First-principles data

4H-SiC(0001), with one H on each top Si atom, etch step (*C)3SiH + H(g) → (*C)2SiH2 + *C• (H• breaking the Si-C back bond, from the Si side), 0.98 nm² cell; RPBE//r2SCAN+rVV10 (remark: r2SCAN+rVV10 missed its lab check on barriers; a lower path may exist; on the hexagonally stacked one of this polytype's two terraces; semilocal DFT tends to lower or remove radicals' barriers); energy barrier from the adsorbed reactants to the transition state 0.49 eV; barrier height relative to the separated reactants 0.57 eV; Ea,rev -0.02 eV; overall activation energy (maximum energy increase from any state to any subsequent state) 0.60 eV
pseudomorphic Si0.5Ge0.5(001)-2×1 on the Si lattice (−2.0% strain), with co-adsorbed H on sites surrounding the reaction site, reaction SiH2Cl2(g) → SiH2Cl* + Cl* (dissociative adsorption) at the two atoms of one dimer (bare Ge and bare Ge), slab model with a 2.36 nm² lateral cell; transition-state theory on rev-vdW-DF2//r2SCAN+rVV10 (remark: r2SCAN+rVV10 missed its lab check on barriers; one random arrangement of the alloy); log10[k(800 °C)/s⁻¹], starting from the adsorbed state 9.4; log10[k(1000 °C)/s⁻¹], starting from the adsorbed state 9.8
Mg substituting for Ni at the Σ3 (112)[1-10] symmetric tilt grain boundary in NiAl with the CsCl structure, solute replacing Ni at 1.3 Å from the GB plane, coverage of 1 atom per 0.80 nm²; r2SCAN meta-GGA (remark: not checked against measurements); E_seg vs. substitutional solute in bulk NiAl (E_seg < 0: segregation favored) -0.47 eV
alpha-alumina (space group R-3c), Y_Al defect, spin-polarized, total moment 1 μB at charge state +1 and 0 μB at charge state 0; HSE06 hybrid DFT; (+/0) CTL above the VBM 0.42 eV; (+/0) CTL below the CBM 7.69 eV
amorphous phase of In-Ga-Zn-O with 2:1:1 cation stoichiometry, In atom (neighbours O at 2.12, 2.15, 2.23, 2.23, 2.24 and 2.33 Å; nearest metal Zn at 2.89 Å; 4.93 Å from the defect) at an O vacancy (charge +1; the missing O was bonded to 1 In, 1 Ga and 1 Zn; nearest metals Ga at 1.6 Å, In at 2.3 Å, Zn at 2.6 Å, Ga at 3.4 Å and Zn at 3.5 Å); HSE06 on r2SCAN geometries (remark: a learned potential made the glass; this form is never the stable one in HSE06); spin-up minus spin-down s-electron count in the atomic PAW sphere 0.002 electrons; np↑ − np↓ within the atomic PAW sphere 0.001 electrons; spin-up minus spin-down d occupation in the atom's PAW sphere 0.001 electrons
monoclinic (P21/c) ZrO2 with La on 12.5% of the cation sites and compensating vacancies on 3.12% of the O sites, with the dopants clustered on neighbouring sites, supercell of Zr28La4O62, σij = 0 for all components; r2SCAN+rVV10 (remark: a more distorted form of the stress-free monoclinic phase is lower); ECN(La) 6.3; mean bond length of lanthanum atoms 2.403 Å; ECN(Zr) 6.3; mean bond length of zirconium atoms 2.132 Å; ECN(O) 3.2; mean bond length of oxygen atoms 2.146 Å
β-Si3N4(0001) with 6.0 NH2 and 6.0 NH per nm², reaction N-H* + Hf(OtBu)4 → N-Hf(OtBu)3* + tBuOH (first ligand exchange), 1.50 nm² cell; HSE06-D3(BJ)//r2SCAN+rVV10 (remark: not checked against measurements); adsorption energy before reaction (negative if bound) -1.00 eV; reaction energy from separated reactants to separated products -0.25 eV; E(separated products, best site found) − E(separated reactants) -0.25 eV; reaction energy to the adsorbed product state, referenced to the separated reactants, before desorption -0.52 eV; desorption energy of the gas-phase product 0.27 eV
SrAuCd (space group Pnma), r²SCAN meta-GGA geometry, axes labelled c, a, b from longest to shortest; LAK + Boltzmann transport with a constant mean free path (remark: the same calculation in r2SCAN missed its lab check); nH(295 K) from the magnitude of the mean Hall coefficient 6.32 ×10²² cm⁻³; ratio of Hall mobility to mean free path (in nm) at 295 K 0.519 cm² V⁻¹ s⁻¹
tetragonal BaTiO3(001) film (space group P4mm) between two short-circuited MoO2-terminated SrMoO3(001) electrodes, 17 cation planes thick, ending in BaO, cubic perovskite SrMoO3 strained to fit the film, abrupt single-domain model, planes counted from the interface that the polarization points away from; r2SCAN+rVV10 (remark: not checked against measurements); layer-averaged cation Bader charge (cation layer 13) 1.56 e; layer-averaged cation Bader charge (cation layer 14) 2.28 e; layer-averaged cation Bader charge (cation layer 15) 1.56 e; layer-averaged cation Bader charge (cation layer 16) 2.25 e; layer-averaged cation Bader charge (cation layer 17) 1.55 e
aqueous cleavage of the Si-N bond of Si(OH)2-NH in the ring Si(OH)2NH(SiH2NH)3 (a cluster model of silicon nitride) by HF with H3O⁺, with 3 extra water molecules treated explicitly, 1 mol L⁻¹ preassembled etchant, via an associative pathway; LC-ωPBE-D3(BJ)/SMD//B3LYP-D4 (remark: this method missed its lab check; the change with temperature is unreliable; ωB97M-V's Si-N barriers are far below those from measured etch rates); per-bond log10 TST rate (rate in s⁻¹) for 1 M preassociated etchant at T = 80 °C 7.0
gas-phase reaction BCl2(NHEt) → BCl2(NH2) + C2H4; ωB97M(2)//PBE0-D3(BJ) (remark: not checked against measurements); enthalpy of activation, ΔH‡, at T = 298 K for one step 348.7 kJ/mol
c-boron nitride, N_i defect, charge 0, spin 1/2, about D2 symmetry, nucleus: N with 1 N at 1.27 Å and 2 B at 1.44 Å, part of the defect and with the most spin, mean of 2 alike; PBEsol on HSE06 geometries; isotropic part of the nitrogen-14 hyperfine tensor 5.66 MHz; ¹⁴N anisotropic hyperfine constant b (A∥ = a + 2b) 21.3 MHz; ¹⁴N NQCC -4.06 MHz; net unpaired spin inside the atomic Voronoi polyhedron 0.347 electrons
gaseous Al(N(CH3)2)2(dmap), dmap: 1-dimethylamino-2-propoxide; PBE0-D3(BJ); dipole moment μ 4.56 D; HOMO energy -5.35 eV; theoretical HOMO–LUMO separation 4.96 eV; zero-point energy (ZPE) 888.4 kJ/mol; standard molar entropy S°_m(298 K) 570 J/(mol K)
monoclinic HfO2 (space group P21/c), vacancy of O next to interstitial H, charge -2, spin 1/2, on the O site with 4 Hf at a mean 2.20 Å, about C1 symmetry, nucleus: O with 4 Hf at 2.06 to 2.31 Å and 1 H at 2.21 Å, 4.02 Å from the atom with the most spin; DD-PBE0 on HSE06 geometries; isotropic ¹⁷O hyperfine constant A_iso -7.40 MHz; ¹⁷O anisotropic hfi parameter (A∥ − a)/2 -2.85 MHz; ¹⁷O NQCC -0.81 MHz; net unpaired spin inside the atomic Voronoi polyhedron 0.041 electrons
amorphous phase of In-Ga-Zn-O with 3:1:2 cation stoichiometry, Ga atom (bonded to 4 O; 2.94 Å from the defect) at an O vacancy (charge 0; the missing O was bonded to 2 In and 1 Ga; nearest metals In at 1.5 Å, In at 1.6 Å, Ga at 2.9 Å, Ga at 3.1 Å and In at 3.4 Å); HSE06 on r2SCAN geometries (remark: such values missed their lab check; a learned potential made the glass; it may ionize in a larger cell; includes a lasting rearrangement of the glass); ⁷¹Ga NMR quadrupolar coupling parameter C_Q 16.8 MHz
(0001) LaF3, ligand transfer F* + Sn(acac)2 → acac* + SnF(acac), which hands acac to a top La atom (originally bonded to 9 F), periodic surface cell, 1.33 nm² in area; r2SCAN+rVV10 (remark: this method missed its lab check on barriers; a higher saddle may lie on the way; a lower path may exist; the saddle covers only a later part of the step; the saddle covers only part of the step); barrier for the reverse step, starting from the adsorbed products 0.33 eV
near-interfacial O_i defect in an a-Al2O3/a-InGa3Zn2O8 stack, d = 1.6 Å from interface 2 into a-InGa3Zn2O8, bonding: 1 O (q = +2), 2 Ga + 1 Zn (q = -2), EF = VBM of a-InGa3Zn2O8, reference: molecular O2; r2SCAN meta-GGA (remark: one site in one model; not checked against measurements); defect formation energy in charge state +1 0.00 eV; defect formation energy in charge state 0 0.63 eV
diamond-cubic Ge (space group Fd-3m), Br migration by the interstitial mechanism, path: the lowest for long-range travel, charge +1; HSE06 hybrid DFT (remark: the same calculation in r2SCAN missed its lab check); volume of migration, defined as +∂Em/∂p 4.4 Å3; minimum ∂Em/∂ε_biax over orientations, (001) plane, tensile strain positive -54 meV/%; dE_m/dε for in-plane biaxial strain, (001) plane (ε > 0 in tension, max. over orientations) 32 meV/%; min. dE_m/dε over orientations (uniaxial stress ∥ [110], tensile ε > 0) -64 meV/%; maximum strain derivative of the migration barrier over orientations, uniaxial stress along [110] (tensile strain positive) 50 meV/%
the gas-phase reaction AlMe2(iPr) → AlMe2 + iPr; a collision-limit estimate on CCSD(T)//PBE0-D3(BJ) (remark: not checked against measurements); log10 of the upper-bound first-order rate constant (s⁻¹) in the high-pressure limit at 200 °C -14.6; log10 of the upper-bound first-order rate constant (s⁻¹) in the high-pressure limit at 300 °C -8.8; log10 of the upper-bound first-order rate constant (s⁻¹) in the high-pressure limit at 400 °C -4.7
H-transfer step from adsorbed CH2CHCH to the Cu(111) surface, CH2CHCH* → CH2CCH* + H*; rev-vdW-DF2; carbon-hydrogen distance in the activated complex (bond being broken) 1.58 Å; ν‡ (magnitude of the imaginary frequency, fixed slab) 1033 cm^-1; net charge on the adsorbate at the saddle point (Bader partitioning) -0.62 e; ZPE correction to Ea,fwd -0.18 eV
CO on hydroxylated β-phase Ga2O3(010), 5.8 terminal and 5.8 bridging OH per nm², molecular adsorption, coverage 0.73 nm⁻²; r2SCAN+rVV10 (remark: not checked against measurements); E_ads (negative for stable adsorption) -0.34 eV
N occupying the oxygen site in amorphous 4:1:1 In-Ga-Zn oxide, site: O, original bonds: O–Ga 1.85 Å, O–Ga 1.87 Å, O–In 2.13 Å; DD-PBE0 (remark: a learned potential made the glass; not checked against measurements, and a related check on crystals missed; one site in one model); (+/−) CTL below the CBM 0.99 eV; (+/−) CTL above the VBM 1.87 eV
short-circuited Ru(0001)/Hf0.5Zr0.5O2(111)/Ru(0001) capacitor with a polar Pca2_1 film, 6 cation planes thick, ordered alloy, hcp Ru strained to fit the film, abrupt single-domain model, polarization counted from cubic fluorite, with 1/2 H added for each outermost cation at its top interface, polarized away from the top interface, at the interface that the polarization points away from; r2SCAN+rVV10 (remark: not checked against measurements); area-normalised count of contacts from film hydrogen to electrode ruthenium 4.4 per nm²; minimum H(film)–Ru(electrode) interatomic distance d_min 1.62 Å; average H(film)–Ru(electrode) bond length 1.62 Å; area-normalised count of contacts from film oxygen to electrode ruthenium 8.8 per nm²; minimum O(film)–Ru(electrode) interatomic distance d_min 1.99 Å; average O(film)–Ru(electrode) bond length 2.19 Å
an isolated pair of neutral Fe and Pt atoms, lowest electronic state found, head-on collision, by centre-of-mass energy; scalar-relativistic PBE0 (remark: not checked against measurements; lacks spin-orbit coupling, which matters here); apsis of the collision at 1 eV 1.733 Å; apsis of the collision at 3 eV 1.664 Å; apsis of the collision at 10 eV 1.517 Å; apsis of the collision at 30 eV 1.319 Å; apsis of the collision at 100 eV 1.074 Å